Simulation summary

According to r2SCAN with HSE06 band edges + a polaron self-interaction correction, Er on Ge's site in rutile GeO2 (P42/mnm) (remark: such peaks were too low in GaN; this method missed its lab check on levels) has an emission peak if radiative (electron capture at charge 0) of 1.87 eV.
According to r2SCAN with HSE06 band edges, an iridium dopant on an aluminum site in zincblende aluminum phosphide (#216) (remark: such peaks were too low in GaN) has an emission peak if radiative (electron capture at charge +1) of 0.87 eV.
At the r2SCAN with HSE06 band edges level, a nickel dopant on an indium site in cubic ordered In$_{0.25}$Al$_{0.75}$P (#215) (an ordered alloy) (remark: such peaks were too low in GaN; this method missed its lab check on levels) shows an emission peak if radiative (electron capture at charge 0) of 1.18 eV.
At the r2SCAN+rVV10 with HSE06 band edges level, a cadmium dopant on a molybdenum site in 2H-molybdenum diselenide (#194) (remark: such peaks were too low in GaN) shows an emission peak if radiative (hole capture at charge -2) of 1.01 eV.
At the r2SCAN with HSE06 band edges level, a magnesium interstitial in tetragonal zirconium silicate (ZrSiO$_4$) (#141) (remark: the carriers may be the host's own; a lower state may be missing; a charge may not be stable; such peaks were too low in GaN) shows an emission peak if radiative (hole capture at charge +1) of 4.62 eV.
According to r2SCAN with HSE06 band edges, a silver dopant on an aluminum site in yttrium aluminum garnet (YAG) (on the 16a site with 6 O neighbours at a mean 1.92 Å) (remark: such peaks were too low in GaN) has an emission peak if radiative (electron capture at charge 0) of 2.21 eV.
At the r2SCAN+rVV10 with HSE06 band edges level, a ruthenium dopant on an aluminum site in tetragonal ordered Ga$_{0.5}$Al$_{0.5}$Sb (#115) (an ordered alloy) (remark: such peaks were too low in GaN) shows an emission peak if radiative (hole capture at charge 0) of 0.41 eV.
According to r2SCAN with HSE06 band edges, a nickel dopant on a barium site in rhombohedral barium titanate (remark: such peaks were too low in GaN; this method missed its lab check on levels) has an emission peak if radiative (electron capture at charge +1) of 1.02 eV.
At the r2SCAN with HSE06 band edges level, Ir on Ga's site in CuAu-ordered GaAlAs2 (P-4m2) (an ordered alloy) (remark: such peaks were too low in GaN) shows an emission peak if radiative (hole capture at charge -1) of 0.95 eV.
At the r2SCAN+rVV10 with HSE06 band edges level, a tantalum interstitial in cristobalite-like germanium diselenide (#122) (remark: a lower state may be missing; a charge may not be stable; such peaks were too low in GaN) shows an emission peak if radiative (hole capture at charge 0) of 0.99 eV.
At the r2SCAN with HSE06 band edges level, a nickel interstitial in cubic scandium oxide (remark: a lower state may be missing; such peaks were too low in GaN) shows an emission peak if radiative (hole capture at charge +1) of 1.96 eV.
At the r2SCAN with HSE06 band edges level, a carbon interstitial in cubic ordered In$_{0.25}$Al$_{0.75}$As (#215) (an ordered alloy) (remark: a lower state may be missing; such peaks were too low in GaN) shows an emission peak if radiative (electron capture at charge +1) of 0.75 eV.